Computed values

compound & space group & system & method & remark & result \\
\hline
C1 Ge3 Sn6 & #160 & at 6 GPa & r2SCAN+SOC & - & DOS within ~0.2 eV of E$_{F}$ 0.131 states/eV per atom \\
Au1 K1 Se2 & #127 & - & DSH & - & calculated E$_{gap}$ 1.97 eV \\
I4 In1 K2 Na1 & #10 & -0.75% uniaxial strain along [010] & PBEsol & - & lowest optical phonon frequency at Γ (imaginary shown as negative) 25.77 cm-1; average high-frequency dielectric constant 3.843; long-wavelength refractive index n$_{∞}$ averaged over polarisation directions 1.960 \\
Ca1 Ge1 O8 P2 & #12 & - & HSE06 & - & ρ 3.587 g/cm3; average nearest-neighbor distance ⟨d$_{NN}$⟩ 1.622 Å; cell parameter a 7.801 Å; lattice constant b 5.106 Å; lattice parameter c 7.038 Å; cell angle beta (conventional cell) 92.04 ° \\
P1 Si1 Ta1 & #129 & - & MACE-MPA-0 (machine-learned potential) & - & modulus of rigidity (Hill average) 93.53 GPa; polycrystalline Young's modulus (Hill) 233.4 GPa; elastic constant C$_{11}$ 253.7 GPa; elastic constant C$_{12}$ 102.4 GPa; elastic constant C$_{13}$ 94.54 GPa; elastic constant C$_{33}$ 301.1 GPa \\
Zn7S4Te3 & R3m & - & r2SCAN & - & harmonic average of the effective mass of holes over crystal directions 0.313 m₀ \\
Ti5Mo3 & P4/mmm & - & PET-MAD-S 1.6 (machine-learned potential) & - & volume 16.4 Å³/atom \\
Pt5 V1 & #123 & - & MACE-MPA-0 (machine-learned potential) & - & volume 15.3 Å³/atom \\
ordered HgS$_{0.75}$Te$_{0.25}$ & #160 & - & HISS+SOC & - & calculated E$_{gap}$ 0.00 eV \\
NbRh2Zn & I4/mmm & - & PET-OMat-S (machine-learned potential) & without LO-TO splitting & highest-frequency Γ mode without LO–TO splitting 208 cm-1 \\
Ag1 Ni7 & #123 & - & EAM (force field) & - & elastic constant C$_{44}$ 77.11 GPa; Hill-averaged Poisson ratio 0.315; polycrystalline P-wave velocity 4.945 km/s; aggregate shear-wave velocity V$_{S}$ 2.567 km/s; Θ$_{D}$ (elastic) 375.6 K \\
Cd1 Pb3 S4 & #47 & - & PBEsol & - & modulus of rigidity (Hill average) 30.57 GPa; polycrystalline Young's modulus (Hill) 79.05 GPa; Hill-averaged Poisson ratio 0.293; polycrystalline P-wave velocity 3.758 km/s; aggregate shear-wave velocity V$_{S}$ 2.033 km/s; Θ$_{D}$ (elastic) 233.5 K \\
NbAu4 & I4/m & - & r2SCAN & - & volume 17.4 Å³/atom \\
Cs1 H4 K1 Rb2 & #123 & -3% biaxial strain in the (001) plane & N12 & - & calculated direct band gap 2.250 eV \\
Ni1 Rh1 Y1 & #187 & on the lattice of YNiCu & HSE06 & - & DOS within ~0.2 eV of E$_{F}$ 0.123 states/eV per atom; largest atomic spin magnetic moment 0.076 μ_B \\
Al3 Ti4 & #191 & +1.5% shear strain between [1-100] and [0001] & EAM (force field) & doubtful: it relaxed to a cell whose proportions differ from the given one's by over 8%; without LO-TO splitting & highest-frequency Γ mode without LO–TO splitting 410 cm-1 \\